crystal & space group & functional & CBM effective mass [m0] \\
\hline
cubic Li$_{3}$Te$_{4}$V & P-43m, No. 215 & rev-vdW-DF2 & 1.55 \\
NaAsS2 & Cc & DFT-PBEsol & 0.47 \\
Be2CdPbSe4 & I-4 & DFT-r2SCAN & 0.37 \\
Al3P2As & P-4m2 & DFT-PBEsol & 0.30 \\
MgCdZn2Te4 & R3m & r²SCAN+D3(BJ)-ATM & 0.13 \\
Y4GaN5 & Immm & optB88-vdW & 0.27 \\
Cs2KAlH6 & Fm-3m & DFT-PBEsol & 0.37 \\
tetragonal Ba$_{5}$OSSb$_{2}$ & P4/mmm, No. 123 & DFT-r2SCAN & 0.27 \\